DFT results

Formula  Space group  Method  Shear modulus μ [GPa]  Tensile modulus [GPa]
scandium hafnium nitride ScHfN2  R-3m  r2SCAN  186  444
FeNiPt2 intermetallic  P4/mmm  r2SCAN  104  271
Sc3MgIr2 intermetallic  P4/mmm  r2SCAN  53  132
lanthanum niobium oxide LaNb7O12  P2_1/c  r2SCAN  96  244